Simulation summary

When the reaction Si-H + HBr → Si-Br + H2 of one molecule with one Si-H bond in hydrogenated amorphous silicon carbonitride (SiCN:H) with 39% H (modelled as Si36N22C28H54) (at one 1.5 Å bond picked as typical, with the attacked Si bonded to 1 H, 1 N and 2 C, and the leaving H to 1 Si) is calculated with r2SCAN+rVV10 (remark: this method missed its lab check on reaction energies; the glass is a bond-switching model), the change in Gibbs free energy for reaction plus byproduct release to the gas at 1 bar per gaseous species and 25 °C is -0.98 eV, the change in Gibbs free energy for reaction plus byproduct release to the gas at 1 bar per gaseous species and 400 °C is -0.89 eV and the change in Gibbs free energy for reaction plus byproduct release to the gas at 1 bar per gaseous species and 900 °C is -0.80 eV.
We ran ωB97X-D3(BJ) on the reactant complex of the gas-phase abstraction Pt(MeCp)(CH3)3 + NH2 → Pt(cyclo[C(CH2)CHCHCHCH])(CH3)3 + NH3 (multiplicity = 2) and found that its d(C–H) for the bond broken by the reaction is 1.10 angstrom, its MBO(C–H) for the bond broken during the reaction is 0.96, its d(N–H) for the bond formed by the reaction is 2.72 angstrom and its N–H Mayer BO (bond made in the reaction) is 0.00.
We ran transition-state theory on HSE06-D3(BJ)//r2SCAN+rVV10 with a ωB97M-V cluster correction on the etch step (*GeH)(*Si)2SiF + HF(g) → (*GeH)(*Si)SiF2 + *SiH (HF breaking the Si-Si back bond) on Si0.5Ge0.5(100)-(2×1):H (one H per dimer atom) (attack on the 2.36 Å bond of Si, initial distances to F, Si, Si and Ge of 1.62, 2.35, 2.36 and 2.46 Å respectively, 1.22 nm² slab cell) (remark: r2SCAN+rVV10 missed its lab check on barriers; one random arrangement of the alloy) and found that its log10 reaction rate (s⁻¹ per free site, from gas, 1 Torr, 25 °C) is -19.3, its log10 reaction rate (s⁻¹ per free site, from gas, 1 Torr, 250 °C) is -9.7, its log10 reaction rate (s⁻¹ per free site, from gas, 1 Torr, 600 °C) is -4.5, its log10 of the rate constant in s⁻¹ for passage from the adsorbed state through the TS at 25 °C is -15.2, its log10 of the rate constant in s⁻¹ for passage from the adsorbed state through the TS at 250 °C is -3.3 and its log10 of the rate constant in s⁻¹ for passage from the adsorbed state through the TS at 600 °C is 3.0.
When the reaction O-H* + Ti(OiPr)4 → O-Ti(OiPr)3* + iPrOH (first ligand exchange) on hydroxylated anatase TiO2(001), with 4.7 terminal OH per nm² (1.28 nm² cell) is calculated with rev-vdW-DF2//r2SCAN+rVV10 (remark: not checked against measurements), the E_ads of the unreacted molecule (negative = bound) is -1.41 eV, the E_rxn (separated products vs. separated reactants) is -0.50 eV, the reaction energy for the lowest-energy site found, between separated reactants and separated products is -1.05 eV, the reaction energy excluding product desorption (separated reactants to adsorbed products) is -1.25 eV and the energy required to desorb the gaseous product is 0.75 eV.
We ran r2SCAN + Landauer transport on the CsCl-type NiAl(110) / about 10 Å of melt-quenched Ti2ON / CsCl-type NiAl(110) junction (min. energy over 3 small samples, stack read from bottom to top, orientation relationship: close-packed rows parallel) (remark: this method missed its lab check on sharp joins of pure metals; a learned potential made the glass) and found that its specific resistance, ↑ spin channel only is 8.84 fΩ m² and its specific resistance for spin-down electrons is 8.61 fΩ m².
We ran ωB97M-V//ωB97X-D3(BJ) on the gas-phase dissociation TaCl5(SMe2)⁺ (in loosely held pieces) → TaCl5 + Me2S⁺ (remark: not checked against measurements; DFT may falsely share the charge between the ion's pieces) and found that its energy of dissociation at 0 K is 0.57 eV.
When wurtzite GaN alloyed with Mg and Si at 25% and 25% of the cation sites, respectively (cell and ions relaxed to zero stress, single Ga24Mg12Si12N48 SQS cell) is calculated with r2SCAN+rVV10 (remark: not checked against measurements), the square of the thickness-mode electromechanical coupling factor kt is 3.6 %.
We ran r2SCAN ΔSCF on r2SCAN+rVV10 geometries on a Cl atom (bonded to 3 Mo of the surface) of adsorbed atomic Cl on Mo(110) with half a monolayer of O adsorbed at three-fold hollows in a (2×1) pattern (adsorbate coverage of 0.89 per nm²) and found that its Cl 2p3/2 BE (vs. EF, one-point calibration to experiment) is 198.89 eV.
When the O vacancy in W(110)/a-HfO2/W(110) with Δn_O = +6.2 nm⁻² (within the amorphous HfO2 layer, d = 7.9 Å from the electrode's outermost plane, interface 1, 3 Hf neighbours, 8.8×10¹³ cm^-2) is calculated with r²SCAN (remark: one site in one model; only metastable here; another charge is nearly as low), the defect charge q for the Fermi level at that of the electrode is 1 e, the Bader electrons gained by the electrode from the defect is 0.34 and the d_min(Hf–Hf) across the vacancy is 3.38 angstrom.
When the reaction cyclo[CH(SiCl3)CHCHCHCH]* → (Cp)* + SiCl3* on Si-terminated IrSi(011) (axes b < a < c) is calculated with RPBE//rev-vdW-DF2, the activation energy from the adsorbed reactant is 1.72 eV and the transition-state energy relative to the gas-phase reactant is 1.21 eV.
We ran scalar-relativistic PBE0 on a two-atom system of uncharged Mo and Sn in free space (lowest electronic state found, relative to the separated-atom limit) (remark: not checked against measurements) and found that its V(r = 1.4 Å) is 47.42 eV, its V(r = 1.5 Å) is 31.75 eV, its V(r = 1.6 Å) is 20.42 eV, its V(r = 1.8 Å) is 7.741 eV, its V(r = 2 Å) is 2.133 eV and its V(r = 2.2 Å) is -0.176 eV.
We ran PBEsol ΔSCF on r2SCAN+rVV10 geometries on a Hf atom (bonded to 4 N, and to O of the surface) of intact adsorbed Hf(NMe2)4 on HfO2 (amorphous, 6.7 surface OH per nm²) (adsorbate coverage of 0.84 per nm²) (remark: its lab check passed, but had no case like this; one small patch, and a learned potential made the glass; at best metastable, as a reacted form is lower; a bond of the surface opens; less sure for a transition metal in a compound) and found that its Hf 4f7/2 relative binding energy (substrate line set to zero) is -0.44 eV.
We ran r2SCAN+rVV10 + harmonic transition-state theory on rescaled rev-vdW-DF2 geometries and vibrations on outward hopping of B at the Si termination of CoSi2(111) (B areal density 2.0 nm⁻², from the energetically preferred site 2.58–5.16 Å below the surface to that in the top 2.58 Å) (remark: not checked against measurements; the thin clean slab is slightly more stable with its upper planes slid) and found that its log₁₀[k(200 °C)/s⁻¹] is 8.0, its log₁₀[k(300 °C)/s⁻¹] is 8.9 and its log₁₀[k(400 °C)/s⁻¹] is 9.6.
When oxygen-vacancy–nitrogen complex near the interface of an amorphous HfO2 film on amorphous InGaZn4O7 (0.6 angstroms inside the InGaZn4O7 (amorphous) from interface 1) is calculated with HSE (remark: one site in one model; a nearby site is lower; a lower state of another sort isn't counted; includes a wider rearrangement of the stack; a lower structure may be missing; its depth differs with its charge; not checked against measurements), the passivation reaction energy referenced to N2 molecules, with the Fermi level at mid-gap of amorphous InGaZn4O7 (negative = exothermic) is 2.69 eV and the passivation reaction energy at the midgap Fermi level of amorphous InGaZn4O7, NH3 consumed and 3/2 H2 formed (negative if exothermic) is 3.80 eV.
When the 180° domain wall on (11-20) in wurtzite Al0.583In0.417N (the armchair inversion boundary, one random arrangement of 240 sites) is calculated with PBEsol on r2SCAN+rVV10 geometries (remark: not checked against measurements), the DW energy is 261 mJ/m² and the average barrier to domain-wall displacement by one step with the wall constrained to stay planar is 290 mJ/m².
When the gas-phase dissociative electron attachment e⁻ + AlH2(iPr) → AlH(iPr) + H⁻ is calculated with ωB97M-V//ωB97X-D3(BJ) (remark: not checked against measurements), the Eth (thermochemical, 0 K) is 2.86 eV.
When interstitial molecular N2 in amorphous indium zinc oxide (In:Zn = 1:3) (Fermi level at the CBM, referenced to gas-phase N2) is calculated with DD-PBE0 (remark: a learned potential made the glass; not checked against measurements; without dispersion), the standard deviation of the defect formation energy over void-adjacent sites (q = 0) is 0.47 eV.
We ran r²SCAN on oxygen-vacancy–fluorine complex near the interface of an amorphous Al2O3 film on amorphous InGaZnO4 (5.1 angstroms inside the Al2O3 (amorphous) from interface 2) (remark: one site in one model; includes a wider rearrangement of the stack; a lower structure may be missing; not checked against measurements) and found that its passivation reaction energy referenced to F2 molecules, with the Fermi level at mid-gap of amorphous InGaZnO4 (negative = exothermic) is -2.77 eV and its passivation reaction energy at the midgap Fermi level of amorphous InGaZnO4, HF consumed and 1/2 H2 formed (negative if exothermic) is 0.05 eV.
When the gas-phase reaction [V(OiPr)4]2 → 2 V(OiPr)4 is calculated with a collision-limit estimate on PBE0-D3(BJ) (remark: not checked against measurements; a ground state's spin is unsure; at the collision or kT/h limit), the maximum possible log10 k∞ at 200 °C, k∞ in s⁻¹ is 13.0 and the maximum possible log10 k∞ at 300 °C, k∞ in s⁻¹ is 13.1.
When a P–N defect pair (P_Si–N_i) in 4H-silicon carbide (4H polytype, charge 0, on the Si site with 4 C at 1.89 to 1.90 Å, atom: N with 1 C at 1.42 Å, 1 P at 1.57 Å and 1 Si at 1.98 Å, part of the defect) is calculated with HSE06 ΔSCF on r2SCAN geometries (remark: such values missed their lab check), the ΔEB(N 1s) relative to N_C (q = +1) is -1.93 eV.
When the reaction [C5H7O2]* + Ru(EtCp)2 → EtCp* + [C5H7O2]Ru(EtCp)* (Ru(EtCp)2 = bis(ethylcyclopentadienyl)ruthenium) at a full inhibitor layer of acetylacetone (enol) (bound by Hacac + OH* → C5H7O2* + H2O; 3.6 per nm²), less one molecule per cell, on a-Al2O3 with an OH site density of 7.2 sites/nm² (1.11 nm² supercell, gas pressure 10 Pa) is calculated with transition-state theory on optB88-vdW//r2SCAN+rVV10 (remark: not checked against measurements; from a constrained structure, not a true saddle; one patch of a glass that a learned potential made; the final products' energy is unknown; the slab has a lower form; with estimated vibrations), the log10 of the site-normalized net reaction rate in s⁻¹ at 150 °C, with competing channels neglected is -63.8, the log10 of the site-normalized net reaction rate in s⁻¹ at 250 °C, with competing channels neglected is -52.1 and the log10 of the site-normalized net reaction rate in s⁻¹ at 350 °C, with competing channels neglected is -44.1.
We ran r2SCAN-D4//ωB97X-D3(BJ) on the gas-phase dissociative electron attachment e⁻ + RhClBr2 → RhClBr + Br⁻ (remark: not checked against measurements; a ground state's spin is unsure) and found that its Eth (thermochemical, 0 K) is -1.37 eV.
When Hf0.5Zr0.5O2:Ga,Sc (P21/c monoclinic), Ga on 3.12% and Sc on 3.12% of cation sites, compensating vacancies on 1.56% of O sites (cell and ions relaxed to zero stress, single Hf15Zr15GaScO63 SQS cell) is calculated with r²SCAN (remark: not checked against measurements), the theoretical energy gap (counting any defect levels) is 4.15 eV.
We ran r2SCAN+rVV10 on a 3-atom Cu cluster on β-Si3N4(0001) with 6.0 Si-H and 6.0 NH per nm² (most stable configuration found, no reaction with the surface) (remark: this method missed its lab check; rests on an intact structure that is metastable against reacting with the surface) and found that its energy released per atom when isolated adatoms aggregate into the cluster (positive if exothermic) is 1.05 eV, its detachment energy of one atom to an isolated adatom is 1.08 eV, its per-atom energy with the bulk metal as zero is 2.19 eV and its per-atom atomization energy of the supported cluster, to free atoms and the bare surface is 1.94 eV.